{"formula": "α-quartz SiO2", "sg": "P3221", "case": "Si vacancy neighboring a H interstitial defect (V_Si–H_i), charge +1, spin 1, about C1 symmetry, nucleus: Si with 4 O at 1.61 to 1.70 Å, 3.7 Å from the atom with the most spin", "xc": "hybrid DFT (HSE06)", "remark": "the isotropic part lacks core polarization", "weakest principal silicon-29 hyperfine coupling [MHz]": 0.10, "middle principal silicon-29 HFC value by magnitude [MHz]": 0.12, "²⁹Si principal hyperfine coupling constant of largest magnitude [MHz]": -0.68}